| Compound | Space group | Case | Theory | Result |
|---|---|---|---|---|
| Y2HfO5 | Cmcm | (001) surface, 5.4 Å film | HSE06@PBE | computed electronic band gap 3.9 eV |
| ZrInSeS | R3m | (11-20) surface, 5.4 Å film | r2SCAN meta-GGA | mean density of states in a window of roughly ±0.2 eV centred on E$_F$ 0.264 states/eV per atom |